In<sub>4</sub>AlPBi<sub>4</sub> (space group I-4m2) | DFT (r2SCAN) (remark: doubtful; metallic, and in good metals electrons carry most of the heat; the lattice part leaves out scattering by electrons, so may be too high) | κ<sub>l</sub>,avg (300 K) 3.710 W m-1 K-1 | basal-plane (⊥ c) lattice thermal conductivity at T = 300 K 4.389 W m-1 K-1 | direction-averaged lattice contribution to the thermal conductivity at 300 K with every element isotopically pure 3.712 W m-1 K-1